We ran ωB97M(2) with measured sublimation enthalpies on the reaction Ru(EtCp)(dmpd)(g) + 14 HCOOH(g) → Ru(s) + 28 CO(g) + 24 H2(g) (dmpd: 2,4-dimethylpentadienyl) (remark: the same calculation in ωB97M-V missed its lab check) and found that its enthalpy of reaction at 298 K is 22.37 eV.
When the reaction Mo(acac)3(g) + 18 N2O(g) → Mo(s) + 9 CO2(g) + 6 CO(g) + 21/2 H2(g) + 18 N2(g) (acac: acetylacetonate) is calculated with ωB97M(2) with measured sublimation enthalpies (remark: the same calculation in ωB97M-V missed its lab check), the enthalpy of reaction at 298 K is -46.26 eV.
When the reaction Rh(cod)Cp(g) + 26 HCOOH(g) → Rh(s) + 39 CO(g) + 43/2 H2(g) + 13 H2O(g) (cod: 1,5-cyclooctadiene) is calculated with CCSD(T) with measured sublimation enthalpies, the enthalpy of reaction at 298 K is 21.42 eV.
We ran ωB97M(2) with measured sublimation enthalpies on the reaction IrH(PF3)4(g) + 9/4 O2(g) → Ir(s) + 4 POF3(g) + 1/2 H2O(g) (remark: the same calculation in ωB97M-V missed its lab check) and found that its enthalpy of reaction at 298 K is -9.98 eV.